Calculated properties

Task: estimate the DFT (PBEsol) result for LiGaSTe in Cc, monoclinic (remark: without LO-TO splitting).
Answer: highest phonon wavenumber at q = 0 (without LO–TO splitting) 382 1/cm

Q: What does SevenNet-0 (machine-learned potential) give for Sr2BiH2 in I4/mmm, tetragonal (same cell size and shape as Sr2BiF2) (remark: without LO-TO splitting)?
A: The highest phonon wavenumber at q = 0 (without LO–TO splitting) is 964 1/cm.